[DFT (PBEsol)] strontium titanium ruthenium oxide Sr8TiRuO12 (R-3): magnetic moment per atom = 0.09 Bohr magnetons per atom
[PET-OMat-S (machine-learned potential)] platinum aluminum germanide PtAl4Ge (P4/mmm): elastic modulus C44 = 42.04 GPa, Poisson's ratio νH in the Hill approximation = 0.360, longitudinal sound velocity vl (polycrystalline) = 4.621 km/s, shear sound speed (polycrystalline) = 2.162 km/s, Debye temperature from elastic constants = 275.4 K
[hybrid DFT (HSE06)] Ti8Co7Ir (I4/mmm), at 4 GPa: D(E) averaged from about 0.4 eV below to about 0.4 eV above EF = 0.394 states/eV per atom, DOS spin polarization near EF = 59.95 %, maximum local spin moment = 1.755 μ_B
[DFT (PBEsol)] Sn5C4O (Immm), -3% biaxial strain in the (001) plane: D(E) averaged from about 0.2 eV below to about 0.2 eV above EF = 0.134 states/eV per atom, strain energy = 25.34 meV atom⁻¹, avg. in-plane stress (+ = tension) = -10.16 GPa
[DFT (PBEsol)] sodium indium fluoride Na5InF8 (R-3m), started as C2/m: median energy of optical transitions = 12.73 eV, ΔE (vs. R-3m phase) = 0.00 meV atom⁻¹
[DFT (r2SCAN)] SnGe2C3Si2 (P1): calculated lowest direct band-gap energy E_dir = 0.228 eV
[rVV10] C16Co2F24Se8 (P-1) (remark: without LO-TO splitting): ω_max(Γ) = 1499 cm⁻¹
[DFT (r2SCAN)] V-Mo compound V3Mo5 (P4/mmm): cell parameter a = 3.088 Å, lattice parameter c = 12.33 Å, density = 8.928 g/cm^3, nearest-neighbor distance averaged over all atoms = 2.668 Å
[AM05] AlB2-type HfB2, +2% uniaxial strain along [0001]: lowest zone-center optical phonon frequency (negative if imaginary) = 445.3 cm⁻¹
[DFT (PBEsol)] AgCuSnTe3 (P21/m): cell parameter a = 8.218 Å, b = 4.289 Å, lattice parameter c = 8.630 Å, density = 7.351 g/cm^3, nearest-neighbor distance averaged over all atoms = 2.749 Å, β angle of the conventional unit cell = 91.83 deg
[DFT (PBEsol)] PbGe3SSe3 (Cm), -1.5% uniaxial strain along [010]: strain energy = 1.203 meV atom⁻¹, axial stress under uniaxial loading (tensile positive) = -1.112 GPa
[DFT (PBEsol)] Zr-Ru-Co compound Zr5Ru4Co (P4/mmm): volume per atom = 16.6 Å³ per atom